DFT results

Task: estimate the PBEsol result for rhombohedral ScCuOS (space group R-3m).
Answer: V/N 13.3 Å³ per atom